First-principles data

- Ca2Ge (Fm-3m): r2SCAN+rVV10 magnetization M 0.0 μB/atom
- AgCdAlTe3 (I-42d), elements: metals: r²SCAN minimum site-exchange energy of two unlike atoms 0.20 eV
- BiSeS5 (P1): derived from HSE06, and from the study of self-trapping (r2SCAN+rVV10, with the carrier's self-interaction removed), with any spin-orbit correction computed bandgap with any SOC correction, minus the depth of the hole polaron level 1.12 eV
- Cr₃MnGa₂ (P4/mmm, tetragonal): r²SCAN average volume per atom 14 A^3/atom
- SrMgP₃O₂N₅ (P2₁/c, monoclinic): r²SCAN average volume per atom 12 A^3/atom
- CaCd7O8 (P-6m2): HSE06 computed energy gap including spin-orbit interaction 1.33 eV, volumetric mass density 6.42 g/cm³, formation energy ΔEcp relative to the most competing phases 19 meV/atom
- LaAl₂Si₂ (P-3m1, trigonal): r2SCAN+rVV10 computed bandgap energy 0.0 eV
- La₈YCu₇O₂₄ (Pm-3m, cubic): r2SCAN+U maximum on-site magnetic moment 0.78 μ_B, magnetization 0.04 T, absolute value of the spin polarization at EF 21 %
- RbV₃O₈ (P2₁/m, monoclinic): r²SCAN volumetric mass density 3.66 g/cm³, formation energy ΔEcp relative to the most competing phases -9 meV/atom, cohesive energy 5.65 eV/atom
- Mg₂CdTeSe₂ (Imm2, orthorhombic), (100) facet, slab: large: the study of adsorption in HSE06 (starting from r2SCAN+rVV10's structures) ΔE_ads(CO) at the HSE06 level -0.39 eV
- MgCd3(CO3)4 (R-3): r2SCAN+rVV10 volumetric mass density 4.65 g/cm³, formation energy ΔEcp relative to the most competing phases 2 meV/atom, cohesive energy 5.27 eV/atom
- TcZn15Sn16Sb16P16 (P1): r2SCAN+rVV10 magnetization M 0.0 μB/atom
- PbMg₁₆Ti₇O₃₂ (C2, monoclinic): r2SCANh heat of formation -3.0 eV/atom
- Nd₂ZnPtO₆ (P2₁/c, monoclinic): a search for surface states (r2SCAN) (remark: may differ on a face or cut of like energy; 4f levels left out) computed extent of unoccupied surface states into the band gap 0.12 eV, computed extension of filled surface states into the gap from the valence band edge 0.15 eV, computed total extent of surface states into the band gap 0.27 eV
- ordered LiIn₀.₅Al₀.₅S₂ (I-4, tetragonal): r2SCAN+rVV10 bulk elastic modulus 47 GPa
- Tm₇Ta₈VC₁₆ (P-1, triclinic): GGA-PBEsol heat of formation -0.6 eV/atom
- Cu₂PtGa (P4/mmm, tetragonal): r²SCAN degree of current spin polarization (negative when minority-spin dominated) 0.00 %, lowest intraband plasma frequency over all polarization directions 5.78 eV, ħω_p (largest principal component) 7.54 eV, ρλ product 8.5 10⁻¹⁶ Ω m², ρ0λ along the optimal transport axis 8.1 10⁻¹⁶ Ω m², resistivity scaling figure of merit ρ0 × λ (worst axis) 9.7 10⁻¹⁶ Ω m²
- YUPt₆ (P4/mmm, tetragonal): r²SCAN (remark: the magnetic order is undecided) maximum on-site magnetic moment 1.59 μ_B, magnetization 0.13 T, absolute value of the spin polarization at EF 63 %
- dolomite-type SrSn(BO₃)₂: r²SCAN splitting between the lowest and next conduction bands at the conduction band minimum 2.84 eV, minimum splitting between the top two valence bands near the VBM 0.08 eV, lowest hole effective mass in any crystal direction 2.90 m0, effective hole mass mh* along the direction of largest mass 9.20 m0, absolute VBM offset between spin channels 0.00 eV, vertical energy spacing from the valence band edge to the next band below 0.34 eV
- Cu₂ZnIn₂S₅ (C222₁, orthorhombic): HSE06 computed bandgap energy 1.5 eV
- chalcopyrite ZnGeP₂: HSE06 magnetization M 0.0 μB/atom
- Sc3InN2 (P63/mmc): r²SCAN A({0001})/A_total from the Wulff construction 16 %
- CaCrO₃ (Pnma, orthorhombic): r2SCAN+U+rVV10 heat of formation -2.7 eV/atom
- rock-salt YP, (100) facet: r²SCAN specific surface energy 0.8 J/m^2